DFT results

Cu₂InCrS₄ (copper indium chromium sulfide) [Cm, monoclinic] by r²SCAN -> volume 17.9 Å³ per atom